DFT results

DFT-LDA predicts that ordered Mg0.5Cd0.5Te0.5S0.5 in Cm (remark: doubtful: it includes the strain energy of another functional's geometry) has an enthalpy of mixing ΔH_mix from the P3m1 end members MgCdS2 and MgCdTe2 of 28.36 meV/atom.